{"compound": "germanium vacancy close to the Ge(001)/Al₂O₃ interface", "system": "in Ge, d = 4.7 Å from interface 1 (top Ge(001) face/Al₂O₃), site CN = 4 (Ge)", "method": "HSE06", "remark": "one site in one model; this method missed its lab check", "isotropic Ge-73 hyperfine coupling of the atom with the most spin (charge state -3) [MHz]": -108.6}
{"compound": "dangling bond of Ge3≡Ge• type near the Ge(001)/SiO₂ interface", "system": "0.7 Å deep in Ge, measured from interface 1", "method": "HSE06", "remark": "one site in one model; this method missed its lab check", "isotropic Ge-73 hyperfine coupling of the atom with the most spin (charge state 0) [MHz]": -165.9}